Compound	Space group	System	Theory	Remark	Result
quartz (SiO2)	P3221	Zr substitutional on Si neighboring an O vacancy (ZrSi–VO), M_tot = 0 μ_B at q = +2, M_tot = 1 μ_B at q = +1, metastable state at q = +1	HSE06	it has rearranged away from the named sites; one charge is never the lowest (negative U); an unsure charge correction; one vibration describes it poorly; such barriers missed their lab check, and real ones can be far lower	Marcus capture barrier (hole capture at charge +1) 1.42 eV
β-Si3N4	-	Hg substitutional on Si (HgSi), charge -3, spin 1/2, about Cs symmetry, nucleus: N with 3 Si at 1.74 to 1.76 Å, 3.15 Å from the atom with the most spin	HSE06	this charge is never the stable one	net p spin on the atom (in its PAW sphere) 0.024 electrons
thermal ALD of CoSi2 on Si-terminated CoSi2(111) from Co(acac)3, then SiH3Cl	-	doses: 10 Pa for 2 s then 100 Pa for 10 s, with 5 s purges, acac: acetylacetonate	a mean-field microkinetic model on optB88-vdW//rev-vdW-DF2 (worse than guessing on published processes)	this model missed its lab check; growth from the precursor alone may be false; the model has no sink for the precursor's carbon, so any that stays limits growth; no growth of CoSi2, with solid SiO2 favoured; that may be false, as this functional puts deposition too far uphill	net Co growth per cycle (100 °C) 0.00 atoms/nm²; net Si growth per cycle (100 °C) 0.00 atoms/nm²
ordered Mg0.125Zn0.875Se	F-43m	Pt substitutional on Zn (PtZn), ordered alloy, Wyckoff position 4b, coordinated by 4 Se at an average distance of 2.47 Å	r2SCAN	the spin is unsure	unpaired electrons (charge 0) 2; unpaired electrons (charge -1) 1; unpaired electrons (charge -2) 0.0; local moment on the Pt atom (charge 0, in its PAW sphere) 0.95 μB; local moment on the Pt atom (charge -1, in its PAW sphere) 0.57 μB
hydrolysis of the Mo–O bond in the MoO3 cluster model MoO2(OH)-OMoO2OH by H2O in aqueous solution	-	model with 6 extra explicit waters, bond hydrolysis in pure water	ωB97M-V/C-PCM//B3LYP-D4	this method missed its lab check; the change with temperature is unreliable; the metal has fewer neighbors than in many solids, so may react far more easily than its film; the metal may hold too few waters; ωB97M-V's barriers on metals are below measured ones; forms with a further bridge, which can be much lower, were left out	log10 of the Eyring rate per bond in s⁻¹ (80 °C, in pure water) 8.0; log10 of the Eyring rate per bond in s⁻¹ (160 °C, in pure water) 8.8
bare Ru(0001) surface	-	band of the symmetric Ru-B stretch of B bonded to three Ru (one mode per cell) at the reacting site after the step BH3 → BH2* + H*, in-plane cell area of 1.0 nm²	PBEsol	not checked against measurements; the product may have lower forms	infrared intensity (per cell, field normal to the surface) 0.0 km/mol
diamond (C)	-	substitutional O impurity neighboring a substitutional S impurity (OC–SC), charge +1, Cs symmetry, atom: the defect's O, with 2 C as neighbours	RPBE at r²SCAN's lattice	-	single-atom (Einstein) wavenumber (stiffest axis, with all other atoms held) 911 cm-1
thermal (non-plasma) ALD of TaN on N-terminated ε-phase TaN(10-11) using TaCl5 and then N2H4	-	doses: 10 Pa for 2 s then 100 Pa for 10 s, with 5 s purges	a mean-field microkinetic model on optB88-vdW//rev-vdW-DF2 (worse than guessing on published processes)	this model missed its lab check; the model lacks some of a nitride's states, so a lack of growth may be false; no growth of TaN; that may be false, as this functional puts deposition too far uphill	net N growth per cycle (100 °C) 0.00 atoms/nm²; net Ta growth per cycle (100 °C) 0.00 atoms/nm²; net N growth per cycle (200 °C) 0.00 atoms/nm²; net Ta growth per cycle (200 °C) 0.00 atoms/nm²